Computed values

When Cs2Sr2W3O12 (P2_13, #198) is calculated with r2SCAN, of the electrons alone, at long wavelengths, the refractive index is 1.590 and the birefringence is 0.000.
When LiBaPb3 (I4mm) is calculated with r2SCAN, the volume is 31.1 Å³ per atom.
We ran r2SCAN+rVV10 on BaHfSe3 (Pnma, #62) and found that its lowest optical vibration is 35 cm⁻¹ and its highest vibration at Γ, with the longitudinal shift is 256 cm⁻¹.
When Tm6Zn23 (Fm-3m, #225) is calculated with r2SCAN (remark: 4f moments left out), the net moment is 0.00 μB per atom.
We ran r2SCAN+rVV10 on CsK3Se2 (Pn-3m, #224) and found that its net moment is 0.00 μB per atom.
When Rb2Br3ClF2 (R3m) is calculated with HSE06, the calculated band gap is 3.25 eV.
When BaAl2TeBr6 (P1) is calculated with r2SCAN+rVV10, the volume is 34.8 Å³ per atom.
When YFeSi (P4/nmm, #129) is calculated with r2SCAN, the spin polarisation of the current is 26 %, the lowest plasma frequency of any direction is 1.86 eV, the highest plasma frequency of any direction is 2.41 eV, the resistivity times mean free path is 24.4 10⁻¹⁶ Ω m², the resistivity times mean free path, along the best axis is 21.4 10⁻¹⁶ Ω m² and the resistivity times mean free path, along the worst axis is 33.6 10⁻¹⁶ Ω m².
We ran the Bethe-Salpeter equation (on r2SCAN's bands) on HB4O5F3 (Pc, #7) and found that its total oscillator strength of the first bright exciton is 0.65 per nm³, its height of the lowest singlet exciton above the lowest triplet is 387.4 meV, its best-polarised oscillator strength of the first bright exciton is 1.9 per nm³, its binding energy of the lowest singlet exciton by the Bethe-Salpeter equation is 1.838 eV, its height of the first bright exciton above the lowest singlet is 62 meV and its separation of the lowest singlet from the first that isn't dark is 0.000 meV.
When ScMgZr2 (P4mm) is calculated with r2SCAN, the energy of formation is 0.01 eV per atom.
We ran r2SCAN on AgPt3O6 (Cmmm, #65) and found that its energy of formation is -0.58 eV per atom.
When Ba3SeS2 (P-3m1, #164) is calculated with r2SCAN, the mean electron mass is 0.45 electron masses.